Simulation summary

crystal; symmetry; system; theory; remark; surface energy γ [J/m2]
FeCo2Ni; P4mm; (110) surface, 3.5 Å film; HISS; doubtful: it includes the strain energy of another functional's geometry; 1.6
CaMgCu2P2; P-3m1; (11-20) surface, 7.9 Å film; rMS-RPBEl; doubtful: it includes the strain energy of another functional's geometry; 0.8
MgZrPdCu; F-43m; (110) surface, 11.3 Å film; PET-OMat-S (machine-learned potential); -; 1.3
(11-20) hexagonal BaCuBi surface; P-6m2; thickness t = 4.6 Å; HISS; doubtful: it includes the strain energy of another functional's geometry; 0.6
(100) orthorhombic NbCoGe surface; Pnma; thickness t = 9.4 Å; r2SCAN; -; 2.7
Pd3AgZn; C2/m; (001) surface, 14.1 Å film; r2SCAN; -; 1.4
(010) monoclinic InAl4As3Sb2 surface; Cm; thickness t = 6.3 Å; PBEsol; -; 0.7
(010) monoclinic Rb2SrSn2Se4 surface; C2/m; thickness t = 6.3 Å; HISS; doubtful: it includes the strain energy of another functional's geometry; 0.4
(100) tetragonal FeCoPtNi surface; I-4m2; thickness t = 7.3 Å; PET-OMat-S (machine-learned potential); -; 2.3
(110) tetragonal Nb4VMn5 surface; P4/mmm; thickness t = 8.5 Å; r2SCAN+rVV10; doubtful: it includes the strain energy of another functional's geometry; 2.5
(100) tetragonal Ti4NO surface; I4_1md; thickness t = 10.4 Å; r2SCAN; -; 2.5
(100) tetragonal HfZrAg surface; I4mm; thickness t = 8.0 Å; MACE-MPA-0 (machine-learned potential); -; 1.7
(11-20) rhombohedral SrMg2Pt surface; R3m; thickness t = 13.8 Å; PET-MAD-S 1.6 (machine-learned potential); -; 0.8
(010) orthorhombic Ti6TaIn5 surface; Cmmm; thickness t = 13.1 Å; vdW-DF2; doubtful: it includes the strain energy of another functional's geometry; 0.9
Ni3CuAl2; P4/mmm; (110) surface, 4.1 Å film; r2SCAN+rVV10; -; 2.0
(10-11) rhombohedral Mn2Fe2Co surface; R-3m; thickness t = 6.3 Å; MEAM (force field); -; 2.0